First-principles data

When Ni₈AuInSn₂ in #156 is calculated with LDA, the D(E) averaged from about 0.4 eV below to about 0.4 eV above E_F is 0.897 states/eV per atom.